a CaRuZn(011) slab (space group Imma) (a half layer of Zn termination above Ca) was studied in r2SCAN, where its change in distance of the outermost Zn atoms from the slab midplane on relaxation equals -0.15 Å. O_{i} in orthorhombic LaGaO3 was studied in r²SCAN with HSE06 band edges (remark: further charges may be stable), where its ZPL for capture of a valence-band hole (initial charge state -2) equals 2.76 eV, its relaxation energy E_rel (hole capture, initial charge -2) equals 1.43 eV, its Eem (radiative h⁺ capture, initial charge -2) equals 1.33 eV and its emission bandwidth at 300 K for hole capture by a center of charge -2 equals 0.70 eV. Within r2SCAN, a CuAlTeS(11-1) slab (space group Cc) (S termination above Al and, on the other side, Cu termination above S and Cu) is found to have an avg. surface energy γs of 0.51 J/m^2 and a mean direction-averaged surface stress (tensile positive) of -0.8 N/m. Within r²SCAN with HSE06 band edges, V_{Sn} in ordered inverse spinel Zn2SnO4 (space group P4122) (remark: further charges may be stable) is found to have an emission bandwidth at 300 K for hole capture by a center of charge -1 of 0.43 eV. an Ag3InGa2Se6(103) slab (space group I-4) (2 Se termination above Se and 3 Ga and, on the other side, 3 Ag termination above 2 Se) was studied in r²SCAN+rVV10, where its avg. surface energy γs equals 0.48 J/m^2 and its mean direction-averaged surface stress (tensile positive) equals 0.1 N/m. Within r²SCAN with HSE06 band edges, C_{O} in La2O2(SO4) (space group C2/c) (Wyckoff site 8f, x = 0.09, y = 0.37, z = 0.79, optimal growth conditions for forming this defect) (remark: further charges may be stable) is found to have a midgap formation energy of 5.11 eV. Within r2SCAN, an ErZnAl(0001) slab (space group P63/mmc) (ZnAl termination above Er and, on the other side, Er termination above ZnAl) is found to have an avg. surface energy γs of 1.39 J/m^2 and a mean direction-averaged surface stress (tensile positive) of 0.5 N/m. Within r2SCAN, a random substitutional alloy of Sr0.5Ca0.5Ta2O6 (space group Pnma) is found to have a mean separation between nearest-neighbor strontium and oxygen atoms of 2.57 Å and a mean separation between nearest-neighbor calcium and oxygen atoms of 2.51 Å. Within HSE06, the (10-11) surface of Sr3Cr2MoO9 (space group P-3m1) (ending in SrO over CrO2, SrO and MoO2, from the bulk band edges) is found to have a VBM depth below vacuum of 5.2 eV. a TaCo2B(010) slab (space group P21/c) (2 Co termination above TaB) was studied in r2SCAN, where its mean tensile surface stress (τ11 + τ22)/2 equals 4.2 N/m. Within r2SCAN, the (010) surface of KLi3PbO4 (space group P-1) (ending in K over O) is found to have a change in distance of the outermost K atoms from the slab midplane on relaxation of -0.06 Å. An isolated Rh solute atom in Zr3Zn3N (space group Fd-3m) was studied in r2SCAN (remark: it replaces Zn), where its solution enthalpy at the solid solubility limit equals 0.11 eV and its ΔV on adding the solute equals -1.2 Å³ per solute atom. Within r²SCAN+rVV10, NbTe2 (space group P-3m1) is found to have an E_exfol of 24.0 meV Å⁻², an exfoliation energy per atom of 94 meV atom⁻¹, a monolayer DOS at EF of 0.48 per eV per atom, a single-layer work function Φ of 4.69 eV and a net magnetic moment of the monolayer of 0.47 μB per formula unit. Si on P's site in fibrous red P (space group P-1) (site 2i at 0.08 0.42 0.07) was studied in r²SCAN+rVV10 with HSE06 band edges, where its ZPL for capture of a valence-band hole (initial charge state -1) equals 1.26 eV, its relaxation energy E_rel (hole capture, initial charge -1) equals 0.28 eV, its mean phonon energy of the q → q + 1 hole-capture transition with q = -1 equals 26 meV, its classical nonradiative hole-trapping barrier (defect charge -1 before capture) equals 0.86 eV, its Eem (radiative h⁺ capture, initial charge -1) equals 0.98 eV and its emission bandwidth at 300 K for hole capture by a center of charge -1 equals 0.29 eV. Within HSE06, Ti_{i} in BaTi5O11 (space group P21/c) is found to have an emission bandwidth at 300 K for hole capture by a center of charge +3 of 0.74 eV. Cd on Ag's site in Ag4CdSi2S7 (space group Cc) (site 4a at 0.07 0.29 0.36) was studied in HSE06, where its (+/0) defect level above the top of the valence band equals 2.34 eV and its (+/0) defect level below the bottom of the conduction band equals 0.04 eV. Within r2SCAN, the (110) surface of Ag2MgInF7 (space group Imma) (ending in half a plane of F over F and 2 F) is found to have an avg. surface energy γs of 0.54 J/m^2, an ESS − EV (filled surface states) of 0.29 eV and a mean direction-averaged surface stress (tensile positive) of 1.1 N/m. Cl_{O} in tetragonal YNbO4 (space group I41/a) was studied in r²SCAN with HSE06 band edges, where its ZPL for capture of a valence-band hole (initial charge state 0) equals 3.86 eV, its relaxation energy E_rel (hole capture, initial charge 0) equals 0.83 eV, its mean phonon energy of the q → q + 1 hole-capture transition with q = 0 equals 77 meV, its Huang–Rhys factor (lower bound) for hole capture in the 0 charge state equals 10.8, its classical nonradiative hole-trapping barrier (defect charge 0 before capture) equals 2.74 eV and its Eem (radiative h⁺ capture, initial charge 0) equals 3.02 eV. a G-phase Ti6Ni7Al16(111) slab (3 Ti termination above 3 Al) was studied in r2SCAN, where its E_vac − EF equals 4.3 eV. Within r2SCAN, a TiIr(111) slab (space group Pm-3m) (a half layer of Ir termination above Ti) is found to have a mean tensile surface stress (τ11 + τ22)/2 of 1.7 N/m. The fluorine–vacancy pair moving on the oxygen sublattice in hexagonal La2O3 (charge state +3) was studied in HSE06 (remark: The guest and the vacancy have formal charges of one sign, so they may repel, and be kept together only by the definition; this method missed its lab check), where its E_mig (within the (0 0 1) plane) equals 0.56 eV. O vacancy in Ba2PdO3 (space group Immm) (site 2d at 0.5 0 0.5, in the growth that favours it most) was studied in r²SCAN with HSE06 band edges (remark: further charges may be stable; The perfect crystal gains by a distortion that a defect or a carrier set off in another calculation, so it is probably unstable at 0 K, and these numbers are for the undistorted form), where its formation energy E_f of the defect with charge 0 for a Fermi level at the top of the valence band equals 0.69 eV. Within r²SCAN+rVV10, a random substitutional alloy of Sn0.758Zr0.242Se2 (space group P-3m1) is found to have a cell volume per atom of 26 Å^3/atom. Within r²SCAN+U, neutral Vac_{Se} in VO(SeO3) (space group P21/c) (μ_Se at the Se-rich limit) is found to have a formation energy E_f of 1.8 eV.